DFT results

Formula  Symmetry  Case  Method  Result
lead tin titanium oxide (Pb3SnTi2O9)  #8  +0.5% uniaxial strain along [010]  r2SCAN+SOC  cell volume per atom 13.1 A^3/atom
Ti3VC2N2  R-3m  -  GGA-PBE  calculated band gap E_g 0.00 eV